Computed values

Br-modified Mo(110) (4.8 Br nm⁻² added to the bare surface), recoil ejection of MoBr from the surface, kick along the outward normal to the group MoBr as a whole with ligands that it shared with its neighbours, which has 10 Mo-Mo and 2 Br-Mo bonds to the surface and whose Mo lies 2.13 Å below the highest atom, 0.84 nm² cell at 0 K, one trajectory after a recoil of 9.63 eV by r²SCAN molecular dynamics -> force on MoBr at 16.52 fs (positive back toward the surface) 3.31 eV/Å, force on MoBr at 34.82 fs (positive back toward the surface) 3.29 eV/Å, force on MoBr at 55.21 fs (positive back toward the surface) 2.75 eV/Å, force on MoBr at 74.14 fs (positive back toward the surface) 2.40 eV/Å, force on MoBr at 103.08 fs (positive back toward the surface) 2.16 eV/Å, force on MoBr at 132.84 fs (positive back toward the surface) 1.86 eV/Å